Calculated properties

* Y2VO5 (C2/c, monoclinic): r2SCAN E_form -3.42 eV/atom